(0 0 1) MoW2Si6 surface (Immm), slab thickness = 14.5 Å; PBE; work function φ: 4.93 eV
Mo2Ti2C3 (R3m); PBEsol; lattice parameter a: 3.017 Å; unit-cell parameter c: 29.69 Å
AlIn2ScN4, (010) film, film thickness ~8 Å, plane indexed on the ordered lattice, P replacing the outermost N atoms; HSEsol; computed band-gap energy: 2.10 eV
rock salt cadmium oxide, neutral vacant cadmium site, O-rich environment, 32 atoms per supercell; PBE; defect formation enthalpy ΔHf: 1.66 eV